First-principles data

Crystal & Symmetry & Case & Functional & Remark & Calculated energy band gap [eV] & expt. \\
\hline
CsCl$_{3}$ & No. 166 & - & evGW@r2SCAN & - & 7.14 & - \\
UMo6S8 & R-3 & +3% biaxial strain in the (10-10) plane & PBEsol+SOC & - & 0.00 & - \\
C$_{4}$H$_{12}$Si & No. 62 & - & TM & - & 5.83 & - \\
Y2RuZnC & P4/mmm & +2% biaxial strain in the (100) plane & PBEsol & - & 0.00 & - \\
CuGaTe$_{2}$ (copper gallium telluride) & No. 6 & -1.6% biaxial strain in the (001) plane & HSE06+D3(BJ) & doubtful & 0.36 & unstrained CuGaTe2 (chalcopyrite, I-42d): band gap 1.24 eV (direct) \\
SrMg$_{2}$Ir$_{4}$Si$_{4}$ & No. 121 & -3% uniaxial strain along [100] & sX-LDA & - & 0.00 & - \\
MgCd$_{3}$Zn$_{2}$S$_{6}$ & No. 156 & on the lattice of MgCd3Zn2Se6 & HSE06 & - & 2.12 & - \\
Ge$_{6}$SnTe$_{8}$ & No. 148 & +0.75% shear strain between [11-20] and [0001] & r2SCAN0 & - & 0.90 & - \\
V$_{5}$Mn$_{4}$Cu & No. 123 & at 6 GPa & optB86b-vdW & - & 0.00 & - \\
TlGaF6 & R-3 & +3% biaxial strain in the (0001) plane, other dimensions held & HSE06 & - & 4.79 & - \\
CF$_{5}$NS$_{2}$ & No. 2 & at 1.5 GPa & HSE06+D3 & - & 4.69 & - \\
BaPd2S4 & P21/m & +0.8% biaxial strain in the (001) plane & GW (G0W0@PBE) & - & 1.61 & - \\